{"compound": "freestanding anatase-phase (I41/amd) TiO2 nanosheet with (101) faces and 4 cation layers", "system": "2×1 supercell, 2 HF adsorbed on each surface per 39 Å² cell", "method": "one-shot HSE06 on r2SCAN+rVV10 orbitals and geometries", "remark": "not checked against measurements; these methods wrongly put other TiO2 phases below rutile", "0 K formation energy E_f relative to bulk rutile (P42/mnm) and HF(g) [meV per cation]": -219.6, "bulk transformation energy from rutile (P42/mnm) to the polymorph from which the slab was cut [meV per cation]": -90.5}